DFT results

bare W(110) surface, tris(dimethylamino)silane adsorbed on a full inhibitor layer of butanethiol (bound by BuSH → C4H9S* + ½ H2; 6.1 per nm²), 1.48 nm² cell | r2SCAN+rVV10 | shortest distance from the molecule's Si to an inhibitor's H 3.07 Å | height of the precursor's Si above the undisturbed layer's top heavy atom 2.8 Å | net Bader charge of the adsorbed molecule 0.01 e